Compound	Space group	System	Functional	Remark	Substitutional energy [eV]
Sc₃PtAu₂In₃	P31m, #157	point defect Cu_{Au}, 1 in 6	DFT (r2SCAN)	-	1.17
ScFe6Ge4	R-3m	Al substituting for Ge (10-fold site), 1 in 16	DFT (PBEsol)	not the ground state	0.01
Ta6NbN7	Pm	Ti substituting for Ta (site 2 of 3), 1 in 12	DFT (r2SCAN)	-	-0.50
L1₂-ordered Pt₃Ag	-	point defect As_{Ag}, 1 in 8	hybrid DFT (HSE06)	-	-0.50
Cd6S4SeTe	R3	Al substituting for Cd (next to 3 S and 1 Se), 1 in 12	r²SCAN+D3(BJ)	-	0.53
Pd₃In	Pm3̄m, #221	point defect Cr_{In}, 1 in 8	DFT (r2SCAN)	doubtful	1.31
Mg₃Ni₅O₈	R3̄m, #166	point defect Al_{Ni} (site 1 of 3), 1 in 10	DFT (PBEsol)	not the ground state; doubtful: the cells may be in different spin or electronic states, so their differences needn't come from the stated change	-3.73
titanium monosilicide	Cmmm, #65	point defect Zr_{Ti}, 1 in 16	SevenNet-l3i5 (machine-learned potential)	-	0.13
Zr₅Si₄	P6₃/mcm, #193	point defect Ge_{Si} (13-fold site), 1 in 16	hybrid DFT (HSE06)	-	-0.06
Sc₆RuTe₂	P31m, #157	point defect I_{Te}, 1 in 6	r²SCAN+SOC	doubtful: it includes the strain energy of another functional's geometry	1.36
AgInSe2	R-3m	Mg substituting for Ag, 1 in 7	hybrid DFT (HSE06)	doubtful: it includes the strain energy of another functional's geometry	-2.32
Co3Al3Si	R-3m	Ga substituting for Si, 1 in 4	hybrid DFT (HSE06)	doubtful: it includes the strain energy of another functional's geometry	0.38
HfTiN₂O	I4mm, #107	point defect Zr_{Ti}, 1 in 5	SOGGA11	-	-0.89
BaMgTe₂O₇	Ama2, #40	point defect Na_{Ba}, 1 in 4	DFT (r2SCAN)	-	6.03
Sr₂PdZn₃Ga₄	C222, #21	point defect In_{Zn} (5-fold site), 1 in 9	DFT (PBEsol)	-	0.05
C15 NbCr₂	-	point defect Ag_{Nb}, 1 in 8	BEEF-vdW	-	1.69